Simulation summary

Al₃Au₂IrHf₃ (P6̄2m)
functional: PET-OMAD-S (machine-learned potential)
bulk modulus: 147 GPa

Al₂Ni₄Hf₄SbAs (I4̄)
functional: PET-OMat-S (machine-learned potential)
bulk modulus: 139 GPa